DFT results

compound & system & method & remark & average I–Ru ICOHP of added I bonded to 3 Ru [eV] & ICOBI-derived mean bond order of I–Ru bonds formed by added I having 3 Ru in the first coordination shell \\
\hline
Ru(10-10) + 13.1 I/nm² (adsorbed on the bare surface) & 0.92 nm² surface cell & r2SCAN+rVV10 & a rebuilt layer, which a real surface needn't reach; from a provisional projection; its electronic state is in doubt; r2SCAN+rVV10's magnetism here may be an artefact & -1.83 & 0.32 \\